Computed values

[PET-OMat-S (machine-learned potential)] Eu4SeSTe2 [P4/mmm], 1 + 1 superlattice: bulk modulus = 37 GPa
[MACE-MPA-0 (machine-learned potential)] FeRuCo2Ni2 [Pm], 1 + 1 superlattice: bulk modulus = 188 GPa
[PBE] cubic SrCl2: bulk modulus = 35 GPa [measured: bulk modulus = 32.83 GPa (fluorite, 300 K, isothermal, from single-crystal constants, pulse ultrasonic elastic constants)]
[PET-OMat-S (machine-learned potential)] MnCrRhCo [P4/nmm], 1 + 1 superlattice: bulk modulus = 189 GPa
[MACE-MPA-0 (machine-learned potential)] CsRbCa2Y2Te6 [Amm2], 1 + 1 superlattice: bulk modulus = 16 GPa
[PET-OMAD-S (machine-learned potential)] monoclinic In2AlGaSb2As2 [Pm, #6], (1,1) superlattice: bulk modulus = 51 GPa
[PET-MAD-S 1.6 (machine-learned potential)] monoclinic In2Al2As3Sb [C2, #5]: bulk modulus = 58 GPa
[SevenNet-l3i5+D3(BJ) (machine-learned potential)] trigonal TiSnSe4 [P3m1, #156]: bulk modulus = 32 GPa